Calculated properties

Ga2AlTe3 [C2/m] by HSE06+D3 -> average isotopically pure lattice thermal conductivity at room temperature (BTE, HSE06) 4.80 W m⁻¹ K⁻¹
defect chalcopyrite HgGa₂Te₄(1 1 0) surface [I4̄] by r2SCAN+rVV10 (remark: may be polar) -> surface energy 0.50 J/m²
MgZn4S5 [P3m1] by HSE06, of the electrons alone, at long wavelengths -> birefringence 0.002, optical refractive index 2.192
Nb₂OsB₂ [P4/mnc] by r2SCAN -> ρ 11.06 g/cm3, signed distance to the hull of all other phases (positive above) 24 meV per atom, cohesive energy 7.34 eV per atom, DOS at the Fermi level 0.45 per eV per atom
Bi2Ge3Te6 [R3m] by r2SCAN -> plasmonic figure of merit −ε′/ε″ at 1064 nm 0.00, reflectivity at 1064 nm 62 %, polarised reflectance contrast ΔR at 1064 nm 2 points
CaBi2Te4 [R-3m] by derived from perturbation theory for the dielectric response (r2SCAN) -> maximum principal refractive index n_max 3.93, average Born effective charge of Bi 4.80 e
ScHfSn [P63/mmc], (10-10) surface by r2SCAN -> electron work function 3.59 eV
AgMg2GaSe4 [I-42m] by r2SCAN+rVV10 -> compression modulus 55 GPa
Cu₂ZnGeTeS₃ [Cm], temperature: 300 by HSE06 -> lattice part of the thermal conductivity parallel to c at room temperature (Boltzmann transport theory, HSE06 hybrid DFT) 5.86 W m⁻¹ K⁻¹
spinel CuInSnS₄(0 1 1) surface [Imma] by r2SCAN (remark: may be polar) -> surface energy 0.57 J/m²
double perovskite Cs₂NaScCl₆ by r2SCAN+rVV10 -> formation enthalpy -2.48 eV per atom
Cu2MgSiS4 [Pmn21] by MPB, on r2SCAN+rVV10 with the gap of HSE06 -> shortest anomalous-dispersion wavelength λ_min of a waveguide 675 nm
Mg₆HgMnO₈ [P4/mmm], temperature: 300, grain: 20, mass of: Hg, mass: 65.4 by Boltzmann equation in r2SCAN+U, with Hg's mass set to 65.4 (remark: without scattering by spins) -> κl,avg (300 K, BTE, r2SCAN+U, mass of one element modified) 5.07 W m⁻¹ K⁻¹, largest principal value of the r2SCAN+U BTE lattice thermal conductivity tensor at room temperature after mass substitution on one element 5.54 W m⁻¹ K⁻¹, smallest principal value of the lattice thermal conductivity tensor at room temperature from the Boltzmann transport equation with r²SCAN+U and a modified mass for one element 4.14 W m⁻¹ K⁻¹, ratio of highest to lowest directional lattice thermal conductivity at room temperature from the Boltzmann transport equation with r2SCAN+U and a modified atomic mass for one element 1.34, average isotopically pure lattice thermal conductivity at room temperature (BTE, r2SCAN+U, atomic mass of one element modified) 5.12 W m⁻¹ K⁻¹, a-axis phonon thermal conductivity κph at room temperature (Boltzmann transport, r2SCAN with Hubbard U, one element's mass artificially changed) 5.54 W m⁻¹ K⁻¹
Pt₈Zn(1 0 0) surface [I4/mmm] by r2SCAN -> surface energy 1.95 J/m²
Li₄PbO₄ [Cmcm] by r2SCAN -> theoretical VBM–CBM gap 1.95 eV
Li₂EuGeS₄(1 0 0) surface [I4̄2m] by r2SCAN -> surface energy 0.50 J/m²